First-principles data

1. Rb2CuCrCl6 (space group P-3m1): r²SCAN μ_0M (r2SCAN) 0.00 T
2. triclinic TiCl$_{3}$ (titanium trichloride) (space group P-1, #2): PBE maximum local moment m$_{max}$ 0.75 Bohr magnetons, J$_{s}$ 0.11 T, abs(P(E$_{F}$)) 100 %, energetic preference for ferromagnetism over the lowest-lying alternative ordering 2 meV per magnetic atom
3. orthorhombic Ti$_{3}$Sn: PBE volume per atom 18.0 Å³ per atom
4. AcAgAs2 (actinium silver arsenide) (space group P4/nmm): r²SCAN magnetic moment per atom 0.00 μB/atom
5. monoclinic NbTeSCl$_{2}$ (space group Cm, #8): r2SCAN+rVV10 volume per atom 24.4 Å³ per atom
6. monoclinic NbVP$_{2}$S$_{6}$ (space group C2, #5): r²SCAN magnetic moment per atom 0.00 μB/atom
7. rhombohedral TlAgF$_{6}$ (space group R-3, #148): r²SCAN calculated direct band gap 1.18 eV
8. tetragonal Na$_{2}$BaSnS$_{4}$ (space group I-42m, #121): r2SCAN+rVV10 decomposition energy (negative if stable) 13 meV per atom